First-principles data

trigonal InGa$_2$Al$_3$N$_6$ in P3m1, Al$_{\mathrm{i}}^{0}$ center, 48-atom cell
functional: r²SCAN+D4
net spin moment of the cell: 1 μB
largest spin moment on one atom: 0.120 μB

Ba4GeBr4 in P-43m, S substituting for Br (site 2 of 2), 25% S
functional: DFT (PBE)
net spin moment of the cell: 1 μB
largest spin moment on one atom: 0.278 μB

tetragonal BaCaW$_2$O$_8$ in I$\bar{4}$, Y$_{\mathrm{Ca}}$ center, 1 in 4
functional: DFT (PBEsol)
net spin moment of the cell: 1 μB
largest spin moment on one atom: 0.128 μB

orthorhombic Ga$_2$OSTe in Imm2, As$_{\mathrm{Te}}$ center (site 2 of 2), 1 in 6
functional: DFT (PBEsol)
net spin moment of the cell: 1 μB
largest spin moment on one atom: 0.343 μB

hexagonal InGaTe$_2$ in P$\bar{6}$m2, Pb$_{\mathrm{Ga}}$ center, 12.5% Pb
functional: optB86b-vdW
remark: doubtful
net spin moment of the cell: 0.366 μB
largest spin moment on one atom: 0.047 μB

CdCl2-type NiCl2 in R-3m, Se substituting for Cl, under -2% of biaxial strain in the (0001) plane, 7.14% Se
functional: r²SCAN+rVV10
net spin moment of the cell: 13 μB
largest spin moment on one atom: 1.550 μB

rhombohedral MnO (manganese(II) oxide) in R$\bar{3}$m, V$_{\mathrm{O}}^{0}$ center, 28-atom cell
functional: DFT (PBE)
net spin moment of the cell: 0.000 μB
largest spin moment on one atom: 4.328 μB

Si (silicon), V$_{\mathrm{Si}}^{0}$ center, 54-atom cell
functional: HSE06 hybrid DFT
net spin moment of the cell: 2 μB
largest spin moment on one atom: 0.157 μB

yttrium fluoride in Pm-3m, manganese atom occupying an yttrium lattice site, 1/8 substitution
functional: DFT (PBEsol)
net spin moment of the cell: 4 μB
largest spin moment on one atom: 3.658 μB

monoclinic Mg$_2$ZnCd$_3$O$_6$ in Cm, Ni$_{\mathrm{Cd}}$ center (site 2 of 3), 1 in 6
functional: DFT-LDA
net spin moment of the cell: 2.041 μB
largest spin moment on one atom: 1.475 μB

rhombohedral Mg$_2$GeSiO$_6$ in R3, Mg$_{\mathrm{Ge}}^{0}$ center, 40-atom cell
functional: DFT (PBE)
net spin moment of the cell: 2 μB
largest spin moment on one atom: 0.150 μB

WMo3S8 in Imm2, Fe substituting for Mo (site 2 of 2), 1 in 6
functional: PBE+D3(BJ)
net spin moment of the cell: 2.002 μB
largest spin moment on one atom: 1.756 μB

MnFe3Ni12 in P4/mmm
functional: DFT (PBEsol)
net spin moment of the cell: 19.27 μB
largest spin moment on one atom: 3.128 μB

rhombohedral Li$_2$TaNbO$_6$ in R3, Ni$_{\mathrm{Li}}$ center (site 1 of 2), 1 in 8
functional: r2SCAN meta-GGA
net spin moment of the cell: 1 μB
largest spin moment on one atom: 1.456 μB

R-Nb2O5 in C2/m, Ru substituting for Nb, 12.5% Ru
functional: r2SCAN meta-GGA
net spin moment of the cell: 3 μB
largest spin moment on one atom: 1.825 μB

tetragonal CdInGaSe$_4$ in I$\bar{4}$, Sn$_{\mathrm{Ga}}$ center, 1 in 5
functional: DFT (PBE)
remark: doubtful: the moment doesn't fit the electron count, so bands are partly filled on this k-mesh
net spin moment of the cell: 0.750 μB
largest spin moment on one atom: 0.100 μB